r2SCAN gives TiLa7Rb24Sb16O48 [C2/m] a density of 4.75 g/cm³, an energy above competing phases of 24 meV/atom and a cohesive energy of 4.47 eV/atom.

PBEsol predicts that the (100) Nb7Ti surface [I4/mmm] has a surface energy of 2.3 J/m².

r2SCAN predicts that Pd9Si2 [Pnma] has a net moment of 0.0 μB per atom.

r2SCAN+rVV10 predicts that SrPtIn4 [Cmcm] has a bulk modulus of 65 GPa.